Simulation summary

* CuRbSe (I4/mmm): DFT (PBEsol) effective mass of electrons 0.49 mₑ
* CoRh₅ (P4/mmm), at 1.5 GPa: DFT (PBEsol) length of lattice vector a 2.655 Å, lattice parameter c 11.04 Å, crystallographic density Dx 12.24 g/cc, mean distance to the closest neighbouring atom 2.601 Å, shortest bond length from Co to its first coordination sphere 2.548 Å, first-shell Co bond distance (max.) 2.655 Å
* Sr₄N₂HCl (R3̄m): PBE0 (remark: without LO-TO splitting) highest optical phonon frequency at Γ 775 cm^-1
* Pt3Cu (Cmmm): DFT (PBEsol) mean atomic volume 14.2 Å³ per atom
* Ti₂HfTe₆ (P3̄1m), (0001) biaxial strain, ε∥ = -3%, ε⊥ = 0: r2SCAN+D3(BJ) density of electronic states g(E) within roughly 0.2 eV on either side of the Fermi level 0.409 states/eV per atom, ⟨σ∥⟩ (tension positive) -3.414 GPa
* TaZrLaO₆ (P4₂nm): DFT (PBEsol) (remark: without LO-TO splitting) highest optical phonon frequency at Γ 799 cm^-1
* FeLiF₄ (Cmmm), +1.6% uniaxial strain parallel to [100]: HSE06 hybrid DFT highest Γ-point phonon frequency of the simulation cell 538.4 cm^-1, maximum site-projected spin moment 4.231 μB, strain energy Es 1.389 meV/atom, uniaxial stress σ (positive in tension) 2.459 GPa
* BaAgAuF6 (C2), +2.25% shear strain between [001] and [010]: DFT (PBEsol) (remark: without LO-TO splitting) highest optical phonon frequency at Γ 589 cm^-1